Calculated properties

ZnAg2SiSO3 [Pc, no. 7] / MACE-MPA-0+D3(BJ) (machine-learned potential) / isotropic shear modulus μ (Hill approximation): 17.19 GPa / Young's modulus E in the Hill approximation: 48.05 GPa / frequency of the highest optical mode at Γ in the computed cell: 921.0 cm^-1 / ν (Hill average): 0.398 / vL (polycrystal): 4.256 km s⁻¹ / isotropic aggregate VS: 1.756 km s⁻¹
NbAu3Se3S [R3m, no. 160] / PET-OMAD-S (machine-learned potential) / isotropic shear modulus μ (Hill approximation): 21.03 GPa / Young's modulus E in the Hill approximation: 53.06 GPa / frequency of the highest optical mode at Γ in the computed cell: 366.1 cm^-1
Zn3Cd2Se2Te3 [R3m, no. 160] / Stillinger-Weber (force field) / isotropic shear modulus μ (Hill approximation): 24.67 GPa / Young's modulus E in the Hill approximation: 64.36 GPa / single-crystal elastic constant C11: 85.33 GPa / single-crystal elastic constant C12: 37.44 GPa / single-crystal elastic constant C13: 37.29 GPa / single-crystal elastic constant C33: 100.8 GPa
ordered HgTe0.5Se0.5 [P-4m2, no. 115] / PET-OMAD-S (machine-learned potential) / isotropic shear modulus μ (Hill approximation): 12.22 GPa / Young's modulus E in the Hill approximation: 33.63 GPa / energy relative to the composition-weighted average of HgTe and HgSe in their F-43m forms: 9.088 meV/atom / ν (Hill average): 0.375 / vL (polycrystal): 2.775 km s⁻¹ / isotropic aggregate VS: 1.240 km s⁻¹
FeAl2Co3 [P-3m1, no. 164] / EAM (force field) / isotropic shear modulus μ (Hill approximation): 58.26 GPa / Young's modulus E in the Hill approximation: 156.1 GPa / frequency of the highest optical mode at Γ in the computed cell: 352.0 cm^-1 / energy relative to the composition-weighted average of CoAl and CoFe in their Pm-3m forms: -78.84 meV/atom / ν (Hill average): 0.340 / vL (polycrystal): 6.122 km s⁻¹
ordered In0.8Ga0.2P [Imm2, no. 44] / DFT-PBEsol / isotropic shear modulus μ (Hill approximation): 35.35 GPa / Young's modulus E in the Hill approximation: 90.67 GPa / ν (Hill average): 0.282 / empirical Vickers hardness estimate: 5.339 GPa
Sn3Pb3S3TeSe2 [Cm, no. 8] / DFT-PBEsol (remark: doubtful) / isotropic shear modulus μ (Hill approximation): 28.92 GPa / Young's modulus E in the Hill approximation: 72.97 GPa / ν (Hill average): 0.261 / vL (polycrystal): 3.565 km s⁻¹ / isotropic aggregate VS: 2.026 km s⁻¹ / Debye temperature derived from elastic moduli: 224.4 K
Lu2TaNbO8 [P2] / MACE-MPA-0 (machine-learned potential) / isotropic shear modulus μ (Hill approximation): 54.06 GPa / Young's modulus E in the Hill approximation: 139.7 GPa / frequency of the highest optical mode at Γ in the computed cell: 777.4 cm^-1 / energy relative to the composition-weighted average of LuTaO4 and LuNbO4 in their P2/c forms: 3.765 meV/atom / ν (Hill average): 0.292 / vL (polycrystal): 4.627 km s⁻¹
Cu2NiCo5 [P2/m, no. 10] / PET-OMat-S (machine-learned potential) / isotropic shear modulus μ (Hill approximation): 80.75 GPa / Young's modulus E in the Hill approximation: 211.2 GPa / frequency of the highest optical mode at Γ in the computed cell: 279.5 cm^-1 / energy relative to the composition-weighted average of Ni3Cu and Co3Cu in their R-3m forms: 7.887 meV/atom
Zr3Te2S [R32, no. 155] / DFT (LDA) (remark: doubtful: differences from other cells or methods may come from unequal k-meshes, smearings or other settings) / isotropic shear modulus μ (Hill approximation): 68.99 GPa / Young's modulus E in the Hill approximation: 174.0 GPa
AlInCu2O4 [R-3m, no. 166] / DFT-PBEsol / isotropic shear modulus μ (Hill approximation): 48.64 GPa / Young's modulus E in the Hill approximation: 131.8 GPa / single-crystal elastic constant C11: 199.3 GPa / single-crystal elastic constant C12: 86.36 GPa / single-crystal elastic constant C13: 111.4 GPa
IrCoGe2 [P21] / DFT-PBEsol (remark: doubtful) / isotropic shear modulus μ (Hill approximation): 58.31 GPa / Young's modulus E in the Hill approximation: 153.4 GPa / ν (Hill average): 0.316 / vL (polycrystal): 4.199 km s⁻¹ / isotropic aggregate VS: 2.180 km s⁻¹ / Debye temperature derived from elastic moduli: 305.7 K